Computed values

1. β-Si$_{3}$N$_{4}$, O substituting for N neighboring a N vacancy (O$_\text{N}$–V$_\text{N}$), charge 0, on the N site with 3 Si at 1.73 Å and the N site with 3 Si at 1.73 to 1.74 Å, atom: N with 3 Si at 1.71 to 1.72 Å, 3.1 Å from the defect: r2SCAN ΔSCF (remark: such values missed their lab check) N 1s core-level shift relative to the same site in the perfect crystal -0.56 eV, N 1s binding energy minus its site-averaged value in the defect-free lattice -0.46 eV, N 1s BE shift due to initial-state effects, relative to the same lattice site in the pristine bulk -0.50 eV, final-state contribution to the N 1s core-level shift relative to the same site in the perfect crystal -0.06 eV
2. Mo(110)-(2×1) with 0.5 ML of O in threefold hollow sites, N atom (in C2H6N; bonded to 2 C, and to 2 Mo of the surface) of reacted ZrCp(NMe2)3 (split into C9H17N2Zr (on Mo and O) and C2H6N (on Mo)), surface coverage 0.89 nm⁻²: r2SCAN ΔSCF on r2SCAN+rVV10 geometries (remark: not checked against measurements; other products may be lower) shift in nitrogen 1s binding energy from that of nitrogen bonded to 2 C and Zr in gaseous cyclopentadienyl tris(dimethylamino)zirconium, after addition of the adsorbate-free surface's work function 0.43 eV, initial-state part of the N 1s shift (relative to N bonded to 2 C and Zr in gaseous ZrCp(NMe2)3, after adding the adsorbate-free surface's work function) 2.65 eV, final-state (screening) part of the N 1s shift (relative to N bonded to 2 C and Zr in gaseous ZrCp(NMe2)3, after adding the adsorbate-free surface's work function) -2.22 eV
3. pristine Ru(0001), N atom (bonded to N, and to Ru of the surface) of intact adsorbed N2, surface coverage 0.99 nm⁻²: r2SCAN ΔSCF on r2SCAN+rVV10 geometries (remark: not checked against measurements) N 1s core-level shift (CLS) in binding energy from N bonded to N in the free N$_{2}$ molecule, after addition of the adsorbate-free work function -4.51 eV, initial-state contribution to the N 1s core-level shift relative to N bonded to N in gas-phase N$_{2}$ (work function of the adsorbate-free surface added) 1.00 eV, N 1s binding-energy shift due to final-state effects (relative to N bonded to N in N$_{2}$ gas, with the adsorbate-free surface's work function added) -5.51 eV
4. α-cristobalite SiO$_{2}$(101) surface with 4.9 single silanol groups per nm², N atom (in a molecule with no bond to the surface; bonded to 2 C and Si) of intact adsorbed SiMe2(NMe2)2, surface coverage 0.61 nm⁻²: r2SCAN ΔSCF on r2SCAN+rVV10 geometries (remark: not checked against measurements) ΔBE(N 1s) relative to N bonded to 2 C and 1 Si in Me2Si(NMe2)2(g) 0.28 eV, ΔBE_initial(N 1s) vs. N bonded to 2 C and Si in SiMe2(NMe2)2(g) 0.88 eV, final-state (FS) component of the N 1s core-electron binding energy shift from N coordinated by 2 C and one Si in gas-phase bis(dimethylamino)dimethylsilane (BDMADMS) -0.60 eV
5. wurtzite AlN in P6$_{3}$mc, N vacancy neighboring a H interstitial defect (V$_\text{N}$–H$_\text{i}$), charge 0, atom: N with 4 Al at 1.86 to 1.90 Å, 2.3 Å from the defect: HSE06 ΔSCF on r2SCAN geometries (remark: such values missed their lab check) N 1s core-level binding energy shift from the defect-free crystal -0.25 eV
6. bare NiSi(010), in the setting Pnma, whose b is the shortest axis, N atom (bonded to 2 Si and 2 Ni of the surface) of reacted NO (split into N (on Ni and Si) and O (on Si)), coverage 0.89 per nm²: r2SCAN ΔSCF on r2SCAN+rVV10 geometries (remark: not checked against measurements; the thin slab distorts; the surface is metastable, as it has a lower form; other products may be lower) XPS chemical shift of N 1s vs. N bonded to 3 H in NH$_{3}$(g) (adsorbate-free surface work function added) -4.25 eV, initial-state contribution to ΔCEBE(N 1s) w.r.t. N bonded to 3 H in an isolated NH$_{3}$ molecule, with the work function φ of the adsorbate-free slab added 1.12 eV, final-state (FS) term of the N 1s CLS (ref. N bound to 3 H in NH$_{3}$ gas, adsorbate-free surface WF added) -5.37 eV
7. hydroxylated monoclinic HfO$_{2}$ ($\bar{1}$11) facet with 2.3 terminal OH and 2.3 μ-OH groups per nm², N atom (in C2H7N, which has no bond to the surface; bonded to H and 2 C) of reacted Hf(NMe2)4 (split into C6H18HfN3 (on Hf and O) and C2H7N (with H from the slab, with no bond to the surface)), surface coverage 0.76 nm⁻²: HSE06 ΔSCF on r2SCAN+rVV10 geometries (remark: not checked against measurements; other products may be lower) N 1s ΔBE (ref.: N bound to 2 C and 1 Hf in gaseous Hf[N(CH3)2]4) 1.15 eV
8. SiO2 on Si3N4, N atom (bonded to 2 Si at 1.62 Å with an angle of 128°; 3.5 Å from the defect's centre; 3.7 Å into the amorphous Si3N4 from the interface) at an N vacancy (charge -1; 5.8 Å into the amorphous Si3N4 from the interface) in a stack: r2SCAN ΔSCF on HSE06 geometries (remark: atoms' shifts narrowly missed their lab check; one small model of the interface) N 1s CLS vs. mean BE inside defect-free a-Si$_{3}$N$_{4}$ -2.76 eV
9. clean TiN(100) surface, N atom (bonded to H and 2 C) of intact adsorbed imidazole, surface coverage 0.86 nm⁻²: RPBE ΔSCF on r2SCAN+rVV10 geometries (remark: not checked against measurements; the hole is probably overscreened in this small cell; a charge-transfer final state, so the main line may lie higher) core-level N 1s binding-energy shift (relative to N bonded to H and 2 C in gaseous imidazole, after adding the adsorbate-free surface's work function) -2.28 eV